DFT results

Compound & Symmetry & Theory & Remark & Result \\
\hline
CsLiTeO$_{4}$ & F-43m, No. 216 & SevenNet-l3i5 (machine-learned potential) & - & Hill-averaged shear modulus G$_{H}$ 10.00 GPa; Hill Young's modulus E$_{H}$ 26.54 GPa; elastic modulus C$_{11}$ 31.90 GPa; elastic modulus C$_{12}$ 22.43 GPa; elastic modulus C$_{44}$ 16.41 GPa; isotropic Poisson ratio (VRH) 0.327 \\
ordered Ta$_{0.25}$Nb$_{0.75}$Mo & Pmmm, No. 47 & PBEsol & - & Hill-averaged shear modulus G$_{H}$ 88.69 GPa; Hill Young's modulus E$_{H}$ 236.5 GPa; isotropic Poisson ratio (VRH) 0.334; speed of sound (longitudinal, polycrystalline) 5.750 km s⁻¹; polycrystalline transverse sound velocity 2.874 km s⁻¹; Θ$_{D}$ (elastic) 378.5 K \\
TiZr2N & Immm & PET-MAD-S 1.6 (machine-learned potential) & - & Hill-averaged shear modulus G$_{H}$ 76.54 GPa; Hill Young's modulus E$_{H}$ 189.8 GPa; isotropic Poisson ratio (VRH) 0.240; speed of sound (longitudinal, polycrystalline) 6.135 km s⁻¹; polycrystalline transverse sound velocity 3.589 km s⁻¹; Θ$_{D}$ (elastic) 460.2 K \\
Cs3NaTe & Pm-3m & SOGGA & - & Hill-averaged shear modulus G$_{H}$ 3.10 GPa; Hill Young's modulus E$_{H}$ 8.03 GPa; elastic modulus C$_{11}$ 17.40 GPa; elastic modulus C$_{12}$ 1.08 GPa; elastic modulus C$_{44}$ 1.40 GPa \\
SrCaNBr & P2/m, No. 10 & PET-OMAD-S (machine-learned potential) & - & Hill-averaged shear modulus G$_{H}$ 33.27 GPa; Hill Young's modulus E$_{H}$ 82.06 GPa; maximum zone-centre vibrational frequency of the computational cell 425.2 1/cm; alloy formation enthalpy from the R-3m parent compounds Sr$_{2}$NBr and Ca$_{2}$NBr 23.45 meV atom⁻¹; isotropic Poisson ratio (VRH) 0.233; speed of sound (longitudinal, polycrystalline) 4.777 km s⁻¹ \\
V4Ru6ZnIn & I4/mmm & PET-MAD-S 1.6 (machine-learned potential) & - & Hill-averaged shear modulus G$_{H}$ 86.45 GPa; Hill Young's modulus E$_{H}$ 226.1 GPa; maximum zone-centre vibrational frequency of the computational cell 317.9 1/cm; alloy formation enthalpy from the P4/mmm parent compounds V$_{2}$Ru$_{3}$Zn and V$_{2}$Ru$_{3}$In 5.409 meV atom⁻¹; isotropic Poisson ratio (VRH) 0.308; speed of sound (longitudinal, polycrystalline) 5.653 km s⁻¹ \\
NaAgCaPbCl$_{6}$ & R3, No. 146 & PBEsol & - & Hill-averaged shear modulus G$_{H}$ 7.53 GPa; Hill Young's modulus E$_{H}$ 20.90 GPa; elastic modulus C$_{11}$ 41.60 GPa; elastic modulus C$_{12}$ 27.57 GPa; elastic modulus C$_{13}$ 26.12 GPa; elastic modulus C$_{33}$ 36.41 GPa \\
Na3BiSe4 & I-42m & MACE-MPA-0 (machine-learned potential) & - & Hill-averaged shear modulus G$_{H}$ 3.99 GPa; Hill Young's modulus E$_{H}$ 11.24 GPa; elastic modulus C$_{11}$ 28.50 GPa; elastic modulus C$_{12}$ 21.51 GPa; elastic modulus C$_{13}$ 19.43 GPa; elastic modulus C$_{33}$ 19.78 GPa \\
ordered In$_{0.5}$Ga$_{0.125}$Al$_{0.375}$As & P-4m2, No. 115 & PET-OMat-S (machine-learned potential) & - & Hill-averaged shear modulus G$_{H}$ 30.74 GPa; Hill Young's modulus E$_{H}$ 77.85 GPa; elastic modulus C$_{11}$ 104.0 GPa; elastic modulus C$_{12}$ 21.76 GPa; elastic modulus C$_{13}$ 41.56 GPa; elastic modulus C$_{33}$ 82.06 GPa \\
barium aluminum niobate & Fm-3m, No. 225 & SevenNet-l3i5 (machine-learned potential) & - & Hill-averaged shear modulus G$_{H}$ 86.72 GPa; Hill Young's modulus E$_{H}$ 220.4 GPa; isotropic Poisson ratio (VRH) 0.271; speed of sound (longitudinal, polycrystalline) 6.672 km s⁻¹; polycrystalline transverse sound velocity 3.742 km s⁻¹; Θ$_{D}$ (elastic) 525.2 K \\
Nb3Ta & Fm-3m & PET-MAD-S 1.6 (machine-learned potential) & - & Hill-averaged shear modulus G$_{H}$ 16.99 GPa; Hill Young's modulus E$_{H}$ 48.50 GPa; elastic modulus C$_{11}$ 137.3 GPa; elastic modulus C$_{12}$ 98.90 GPa; elastic modulus C$_{44}$ 15.66 GPa; isotropic Poisson ratio (VRH) 0.428 \\
MgTiGa$_{6}$ & P4/mmm, No. 123 & MACE-MPA-0 (machine-learned potential) & - & Hill-averaged shear modulus G$_{H}$ 19.85 GPa; Hill Young's modulus E$_{H}$ 54.58 GPa; elastic modulus C$_{11}$ 99.59 GPa; elastic modulus C$_{12}$ 55.35 GPa; elastic modulus C$_{13}$ 59.13 GPa; elastic modulus C$_{33}$ 107.8 GPa \\
Mo$_{3}$Cu & Pm-3n, No. 223 & EAM (force field) & - & Hill-averaged shear modulus G$_{H}$ 95.81 GPa; Hill Young's modulus E$_{H}$ 247.5 GPa; elastic modulus C$_{11}$ 381.4 GPa; elastic modulus C$_{12}$ 106.3 GPa; elastic modulus C$_{44}$ 74.96 GPa; isotropic Poisson ratio (VRH) 0.292 \\
K$_{6}$H$_{4}$IBr & C2/m, No. 12 & PET-OMat-S (machine-learned potential) & - & Hill-averaged shear modulus G$_{H}$ 7.82 GPa; Hill Young's modulus E$_{H}$ 19.16 GPa; isotropic Poisson ratio (VRH) 0.226; speed of sound (longitudinal, polycrystalline) 3.257 km s⁻¹; polycrystalline transverse sound velocity 1.938 km s⁻¹; Θ$_{D}$ (elastic) 206.4 K \\
CaLa$_{2}$ZrO$_{6}$ & R3, No. 146 & PBEsol & - & Hill-averaged shear modulus G$_{H}$ 55.33 GPa; Hill Young's modulus E$_{H}$ 142.6 GPa; elastic modulus C$_{11}$ 236.0 GPa; elastic modulus C$_{12}$ 118.2 GPa; elastic modulus C$_{13}$ 64.49 GPa \\
ordered Sc$_{0.6}$In$_{0.2}$Ga$_{0.2}$N & Imm2, No. 44 & PET-OMAD-S (machine-learned potential) & - & Hill-averaged shear modulus G$_{H}$ 109.4 GPa; Hill Young's modulus E$_{H}$ 277.1 GPa; isotropic Poisson ratio (VRH) 0.267; speed of sound (longitudinal, polycrystalline) 7.689 km s⁻¹; polycrystalline transverse sound velocity 4.338 km s⁻¹; Θ$_{D}$ (elastic) 643.5 K \\
ordered AgZnInSe$_{1.5}$S$_{1.5}$ & P1, No. 1 & PBEsol & doubtful: it relaxed to a cell whose proportions differ from the given one's by over 8% & Hill-averaged shear modulus G$_{H}$ 19.35 GPa; Hill Young's modulus E$_{H}$ 52.51 GPa; maximum zone-centre vibrational frequency of the computational cell 330.6 1/cm; alloy formation enthalpy from the Cm parent compounds AgZnInS$_{3}$ and AgZnInSe$_{3}$ 3.734 meV atom⁻¹; isotropic Poisson ratio (VRH) 0.357; speed of sound (longitudinal, polycrystalline) 4.053 km s⁻¹ \\
NaCa$_{2}$AsO & P4/mmm, No. 123 & MACE-MPA-0+D3(BJ) (machine-learned potential) & - & Hill-averaged shear modulus G$_{H}$ 43.02 GPa; Hill Young's modulus E$_{H}$ 105.4 GPa; elastic modulus C$_{11}$ 128.8 GPa; elastic modulus C$_{12}$ 42.60 GPa; elastic modulus C$_{13}$ 26.60 GPa; elastic modulus C$_{33}$ 127.8 GPa \\
YLuAt$_{6}$ & Amm2, No. 38 & PET-MAD-S 1.6+D3(BJ) (machine-learned potential) & - & Hill-averaged shear modulus G$_{H}$ 6.79 GPa; Hill Young's modulus E$_{H}$ 17.07 GPa; maximum zone-centre vibrational frequency of the computational cell 148.6 1/cm; alloy formation enthalpy from the Cmcm parent compounds LuAt$_{3}$ and YAt$_{3}$ 1.835 meV atom⁻¹; isotropic Poisson ratio (VRH) 0.257 \\
CoPdNi$_{2}$N & P4/mmm, No. 123 & r2SCAN & not the ground state; doubtful & Hill-averaged shear modulus G$_{H}$ 65.73 GPa; Hill Young's modulus E$_{H}$ 179.0 GPa; elastic modulus C$_{11}$ 323.0 GPa; elastic modulus C$_{12}$ 164.4 GPa; elastic modulus C$_{13}$ 154.8 GPa; elastic modulus C$_{33}$ 346.5 GPa \\
CaAuP & P6$_{3}$/mmc, No. 194 & PBEsol & - & Hill-averaged shear modulus G$_{H}$ 38.21 GPa; Hill Young's modulus E$_{H}$ 98.46 GPa; isotropic Poisson ratio (VRH) 0.288; speed of sound (longitudinal, polycrystalline) 4.190 km s⁻¹; polycrystalline transverse sound velocity 2.285 km s⁻¹; Θ$_{D}$ (elastic) 278.3 K \\
InAgAs$_{2}$ & P2/m, No. 10 & PET-OMat-S (machine-learned potential) & - & Hill-averaged shear modulus G$_{H}$ 10.50 GPa; Hill Young's modulus E$_{H}$ 28.86 GPa; isotropic Poisson ratio (VRH) 0.374; speed of sound (longitudinal, polycrystalline) 2.823 km s⁻¹; polycrystalline transverse sound velocity 1.268 km s⁻¹; Θ$_{D}$ (elastic) 148.3 K \\
ordered Zr$_{1.5}$Ti$_{0.5}$FeAl$_{3}$ & R3m, No. 160 & EAM (force field) & doubtful: it relaxed to a cell whose proportions differ from the given one's by over 8% & Hill-averaged shear modulus G$_{H}$ 42.74 GPa; Hill Young's modulus E$_{H}$ 114.7 GPa; maximum zone-centre vibrational frequency of the computational cell 430.5 1/cm; alloy formation enthalpy from the R-3m parent compounds Zr$_{2}$FeAl$_{3}$ and Ti$_{2}$FeAl$_{3}$ -10.85 meV atom⁻¹; isotropic Poisson ratio (VRH) 0.342; speed of sound (longitudinal, polycrystalline) 6.022 km s⁻¹ \\
Li2ZnSiS4 & I-42m & PET-OMAD-S (machine-learned potential) & - & Hill-averaged shear modulus G$_{H}$ 20.95 GPa; Hill Young's modulus E$_{H}$ 54.94 GPa; elastic modulus C$_{11}$ 73.82 GPa; elastic modulus C$_{12}$ 47.91 GPa; elastic modulus C$_{13}$ 33.22 GPa; elastic modulus C$_{33}$ 65.13 GPa \\
Ag$_{3}$InGa$_{2}$Te$_{6}$ & C2, No. 5 & SevenNet-0 (machine-learned potential) & - & Hill-averaged shear modulus G$_{H}$ 10.73 GPa; Hill Young's modulus E$_{H}$ 29.36 GPa; maximum zone-centre vibrational frequency of the computational cell 179.6 1/cm; alloy formation enthalpy from the P-4m2 parent compounds AgGaTe$_{2}$ and AgInTe$_{2}$ 0.133 meV atom⁻¹; isotropic Poisson ratio (VRH) 0.368; speed of sound (longitudinal, polycrystalline) 3.015 km s⁻¹ \\
W3Rh5 & Amm2 & PBEsol & - & Hill-averaged shear modulus G$_{H}$ 164.6 GPa; Hill Young's modulus E$_{H}$ 421.1 GPa; isotropic Poisson ratio (VRH) 0.280; speed of sound (longitudinal, polycrystalline) 5.867 km s⁻¹; polycrystalline transverse sound velocity 3.246 km s⁻¹; Θ$_{D}$ (elastic) 444.9 K \\
ordered Mg$_{0.75}$Hg$_{0.25}$Se$_{0.5}$Te$_{0.5}$ & P3m1, No. 156 & PET-OMat-S (machine-learned potential) & - & Hill-averaged shear modulus G$_{H}$ 13.24 GPa; Hill Young's modulus E$_{H}$ 35.57 GPa; elastic modulus C$_{11}$ 58.67 GPa; elastic modulus C$_{12}$ 32.24 GPa; elastic modulus C$_{13}$ 25.07 GPa; elastic modulus C$_{33}$ 58.10 GPa \\
Zr$_{2}$AlB$_{6}$ & R-3m, No. 166 & PET-OMAD-S (machine-learned potential) & - & Hill-averaged shear modulus G$_{H}$ 176.6 GPa; Hill Young's modulus E$_{H}$ 413.8 GPa; maximum zone-centre vibrational frequency of the computational cell 860.0 1/cm; alloy formation enthalpy from the P6/mmm parent compounds ZrB$_{2}$ and AlB$_{2}$ 37.19 meV atom⁻¹; isotropic Poisson ratio (VRH) 0.172; speed of sound (longitudinal, polycrystalline) 9.217 km s⁻¹ \\
K$_{4}$AuBr$_{2}$Cl & P2/m, No. 10 & PET-OMAD-S (machine-learned potential) & - & Hill-averaged shear modulus G$_{H}$ 7.45 GPa; Hill Young's modulus E$_{H}$ 18.84 GPa; isotropic Poisson ratio (VRH) 0.264; speed of sound (longitudinal, polycrystalline) 2.650 km s⁻¹; polycrystalline transverse sound velocity 1.500 km s⁻¹; Θ$_{D}$ (elastic) 152.7 K \\
CdAl2Te4 & P-42m & PET-MAD-S 1.6 (machine-learned potential) & - & Hill-averaged shear modulus G$_{H}$ 16.54 GPa; Hill Young's modulus E$_{H}$ 42.48 GPa; elastic modulus C$_{11}$ 49.59 GPa; elastic modulus C$_{12}$ 32.28 GPa; elastic modulus C$_{13}$ 23.57 GPa; elastic modulus C$_{33}$ 41.60 GPa \\
RbCrS$_{2}$ & R3m, No. 160 & PBEsol0 & - & Hill-averaged shear modulus G$_{H}$ 38.75 GPa; Hill Young's modulus E$_{H}$ 96.55 GPa; elastic modulus C$_{11}$ 118.5 GPa; elastic modulus C$_{12}$ 38.17 GPa; elastic modulus C$_{13}$ 32.42 GPa; elastic modulus C$_{33}$ 126.9 GPa \\
Y$_{2}$InCu$_{3}$O$_{6}$ & C2/m, No. 12 & MACE-MPA-0 (machine-learned potential) & - & Hill-averaged shear modulus G$_{H}$ 33.50 GPa; Hill Young's modulus E$_{H}$ 91.37 GPa; maximum zone-centre vibrational frequency of the computational cell 625.5 1/cm; alloy formation enthalpy from the R-3m parent compounds YCuO$_{2}$ and InCuO$_{2}$ 33.46 meV atom⁻¹; isotropic Poisson ratio (VRH) 0.364; speed of sound (longitudinal, polycrystalline) 5.496 km s⁻¹ \\